First-principles data

* the aqueous cleavage of the Ti-O bond of Ti(OH)3-OTi(OH)3 (a cluster model of TiO2) by two HF, 3 further explicit waters, etchant at 1 mol/L, its parts already together, a path on which the metal first binds the new group: ωB97M-V/SMD//B3LYP-D4 (remark: this method missed its lab check; includes the metal's uptake of water; the metal may hold too few waters; forms with a further bridge, which can be much lower, were left out) electronic energy of the reactant complex relative to the separated reactants -102.5 kJ/mol, electronic energy of the first transition state relative to the separated reactants (Ti-F forms) -90.0 kJ/mol, electronic energy of the first intermediate relative to the separated reactants (with the bond whole and a new group other than water on the metal) -150.9 kJ/mol, electronic energy of the second transition state relative to the separated reactants (Ti-F forms) -121.7 kJ/mol, electronic energy of the second intermediate relative to the separated reactants (with the bond whole and a new group other than water on the metal) -177.3 kJ/mol, electronic energy of the third transition state relative to the separated reactants (Ti-O breaks) -143.0 kJ/mol
* Si–N bond cleavage in Si(CH3)3-NHSiH3 (SiCN cluster model) by two HF molecules in aqueous solution, 3 more waters included explicitly, 1 mol dm⁻³ etchant with its components already associated, proceeds associatively: ωB97M-V/SMD//B3LYP-D4 (remark: this method missed its lab check) electronic energy of the reactant complex relative to the separated reactants -50.2 kJ/mol, electronic energy of the first transition state relative to the separated reactants (Si-F forms and H transfer) -29.4 kJ/mol, electronic energy of the intermediate relative to the separated reactants (adduct) -50.1 kJ/mol, electronic energy of the second transition state relative to the separated reactants (Si-N breaks) -49.6 kJ/mol, electronic energy of the product complex relative to the separated reactants -94.8 kJ/mol
* aqueous cleavage of the Si-O bond of Si(OH)3-OSO2OH (a cluster model of SiO2 in sulfuric acid) by OH⁻ with N(CH3)4⁺, 3 more waters included explicitly, 1 mol dm⁻³ etchant with its components already associated, proceeds associatively: ωB97M-V/SMD//B3LYP-D4 (remark: this method missed its lab check) electronic energy of the reactant complex relative to the separated reactants -219.3 kJ/mol, electronic energy of the first transition state relative to the separated reactants (Si-O forms) -186.0 kJ/mol, electronic energy of the intermediate relative to the separated reactants (adduct) -205.2 kJ/mol, electronic energy of the product complex relative to the separated reactants -231.5 kJ/mol
* the aqueous cleavage of the Ge-Si bond of GeH2(OH)-SiH3 (a cluster model of SiGe) by F⁻ with NH4⁺, 3 further explicit waters, etchant at 1 mol/L, its parts already together, associative path: ωB97M-V/SMD//B3LYP-D4 (remark: this method missed its lab check) electronic energy of the reactant complex relative to the separated reactants -34.9 kJ/mol, electronic energy of the first intermediate relative to the separated reactants (adduct) -26.5 kJ/mol, electronic energy of the second intermediate relative to the separated reactants (with the bond broken and a new group on the center) 78.4 kJ/mol, electronic energy of the third transition state relative to the separated reactants (H transfer) 91.5 kJ/mol, electronic energy of the product complex relative to the separated reactants -30.6 kJ/mol
* the aqueous cleavage of the Si-N bond of Si(OH)2F-NHSiH3 (a cluster model of silicon nitride) by H3PO4 with H3O⁺, 3 further explicit waters, etchant at 1 mol/L, its parts already together, associative path: ωB97M-V/SMD//B3LYP-D4 (remark: this method missed its lab check) electronic energy of the reactant complex relative to the separated reactants -47.8 kJ/mol, electronic energy of the first transition state relative to the separated reactants (Si-O forms) -49.4 kJ/mol, electronic energy of the intermediate relative to the separated reactants (adduct) -72.3 kJ/mol, electronic energy of the second transition state relative to the separated reactants (Si-N breaks and 2 H transfers) -54.7 kJ/mol, electronic energy of the product complex relative to the separated reactants -116.6 kJ/mol
* aqueous-phase germanium–silicon bond oxidation of Ge(SiH3)2(OH)-SiH3 (a model cluster for SiGe) with H2O2 as the oxidant and F⁻ present, 3 extra explicit H2O, preassociated etchant at 1 mol/L, multistep oxidation: ωB97M-V/SMD//B3LYP-D4 (remark: this method missed its lab check) electronic energy of the reactant complex relative to the separated reactants -44.6 kJ/mol, electronic energy of the first transition state relative to the separated reactants (Si-F forms) -4.2 kJ/mol, electronic energy of the first intermediate relative to the separated reactants (with the bond whole) -43.8 kJ/mol, electronic energy of the second intermediate relative to the separated reactants (with the bond broken and nothing in its place) -36.2 kJ/mol, electronic energy of the third intermediate relative to the separated reactants (with the bond broken and nothing in its place) -58.6 kJ/mol, electronic energy of the fourth transition state relative to the separated reactants (Si-F breaks) -9.8 kJ/mol
* the aqueous oxidation of the Si-Ge bond of SiH(GeH3)2-GeH3 (a cluster model of SiGe) by H2SO5, 3 further explicit waters, etchant at 1 mol/L, its parts already together, one-step oxidation: ωB97M-V/SMD//B3LYP-D4 (remark: this method missed its lab check) electronic energy of the reactant complex relative to the separated reactants -25.8 kJ/mol, electronic energy of the transition state relative to the separated reactants (Si-O forms, Ge-O forms, Si-Ge breaks, O-O breaks and 2 H transfers) 93.2 kJ/mol, electronic energy of the product complex relative to the separated reactants -458.8 kJ/mol
* oxidative reaction of H2SO5 with the Ge–H bond of GeH2(SiH3)–H (a molecular model of SiGe) in aqueous medium, 3 additional explicit water molecules, 1 M preassociated etchant, single-step oxidation: ωB97M-V/SMD//B3LYP-D4 (remark: this method missed its lab check) electronic energy of the reactant complex relative to the separated reactants -19.2 kJ/mol, electronic energy of the product complex relative to the separated reactants -424.8 kJ/mol